Calculations on an added Mo atom in a-TiSi2O6 (+2 charge state, average over supercells) with DFT (r2SCAN) (remark: a learned potential made the glass) yield a QTAIM charge of Mo at the transition state of migration of 1.62 e, a M_tot (migration transition state) of 2 Bohr magnetons, a first-neighbor distance of Mo at the saddle point for migration of 1.98 Å and an elastic strain energy of the glass network at the migration transition state of 3.61 eV.

Calculations on Se on S's site next to Se on S's site in 2H-MoS2 [P63/mmc] (2H polytype, at the measured lattice, charge 0, atom: Mo with 4 S at 2.40 Å and 2 Se at 2.51 Å, 2.5 Å from the defect) with DFT (r2SCAN) yield a ground-state Bader charge of Mo of 1.15 e and a Mo Bader charge variation ΔQ with respect to the perfect lattice of -0.09 e.